Calculated properties

crystal & system & theory & remark & result \\
\hline
AlN(10$\bar{1}$0) with NH$_2$ on every surface Al and H on every surface N, one per atom & reaction N-H* + ZnEt2 → N-ZnEt* + C2H6 (first ligand exchange), 0.93 nm² cell & r2SCAN+rVV10 & not checked against measurements & pre-reaction adsorption energy, negative when bound -0.76 eV; overall reaction energy, from separated reactants to separated products -1.55 eV; best-site reaction energy including product desorption, from separated reactants to separated products (best of the sites found) -1.63 eV; energy of reaction from isolated reactants to adsorbed products, before any product desorbs -1.84 eV; E$_{des}$ of the gaseous product 0.29 eV \\
adsorbate-free GaN(10$\bar{1}$0) & etch step CF4(g) → CF3 (on 1 Ga and 1 N) + F (on 1 Ga) (CF4 breaking its C-F bond), 0.99 nm² cell & HSE06-D3(BJ)//r2SCAN+rVV10 & not checked against measurements & initial-state adsorption energy E$_{ad}$ (negative for binding) -0.23 eV; ΔE (separated reactants → product) -2.66 eV \\